First-principles data

| crystal | symmetry | method | bulk modulus [GPa] |
|---|---|---|---|
| M-YTaO<sub>4</sub> | - | PBEsol | 164 |
| CsInS<sub>2</sub> | R-3m, rhombohedral | PBEsol | 47 |